Formula & Space group & Case & Functional & Result \\
\hline
MgNi2Ga & - & (110)-oriented film, approximately 8 Å thick, with Sn on the outermost Ga sites & DFT (PBEsol) & average nearest-neighbor distance 2.475 Å; separation of the outermost nuclei along the surface normal 7.156 Å; dNN between a substituted site and the rest of the film 2.539 Å \\
Cu2ZnGa2S5 & Cm & - & MACE-MPA-0 (machine-learned potential) & mean atomic volume 19.5 A^3/atom \\